At the LDA level, Mg2Sn2GeO8 (100) (C2/m) (d_slab = 15.0 Å) (remark: doubtful: it includes the strain energy of another functional's geometry) shows a surface energy of 1.1 J/m2.

At the GGA-PBEsol level, Pd8Sn (110) (I4/mmm) (d_slab = 5.9 Å) shows a density of states within about 0.2 eV of the Fermi level of 1.276 states/eV per atom.